{"formula": "polar o-phase (Pca21) Hf0.5Zr0.5O2 (001) film with 3 layers of metal ions and vacuum on both sides", "case": "polar axis: c, ordering: alternate Hf and Zr planes, adsorbates per 26 Å²: 1 OH⁻ on positive face, 1 H⁺ on negative face", "xc": "HSE06 on r2SCAN+rVV10 geometries", "remark": "not checked against measurements; sensitive to the arrangement of H; the k-mesh can miss a band edge", "ionisation potential at the positive polar surface [eV]": 6.92, "IP (P⁻ surface) [eV]": 7.23, "depth of the conduction band minimum below the vacuum level of the positive polar face [eV]": 2.17, "electron affinity of the negative polar surface [eV]": 2.48, "calculated energy band gap (counting any surface states) [eV]": 4.75}
{"formula": "free-standing (10-11) film of 4 cation layers cut from hexagonal (P-3m1) La2O3", "case": "pristine surface, indexed using lattice parameters 3.9, 3.9 and 6.1 Å", "xc": "HSE06 on r2SCAN+rVV10 geometries", "remark": "not checked against measurements; the k-mesh can miss a band edge", "mean IE of the two faces [eV]": 2.83, "average electron affinity (EA) of the top and bottom surfaces [eV]": 0.83, "calculated energy band gap (counting any surface states) [eV]": 1.99}
{"formula": "freestanding SnO2 thin film with (110) surfaces and 3 cation layers derived from the orthorhombic α-PbO2-type structure (Pbcn)", "case": "pristine surface, indexed using lattice parameters 4.7, 5.7 and 5.2 Å", "xc": "r2SCAN+rVV10", "remark": "the same calculation in HSE06 missed its lab check; the k-mesh can miss a band edge", "average bulk-referenced IP of the two surfaces [eV]": 7.91}
{"formula": "free-standing HfO2 slab (parent phase: tetragonal P42/nmc, orientation: (112), cation layers: 8)", "case": "indices based on a 3.6 × 3.6 × 5.2 Å unit cell, -3% in-plane biaxial strain, no adsorbates", "xc": "HSE06 on r2SCAN+rVV10 geometries", "remark": "not checked against measurements; it may have no barrier to the lower form; only metastable; the k-mesh can miss a band edge", "mean IE of the two faces [eV]": 6.71, "average electron affinity (EA) of the top and bottom surfaces [eV]": 1.91, "calculated energy band gap (counting any surface states) [eV]": 4.80}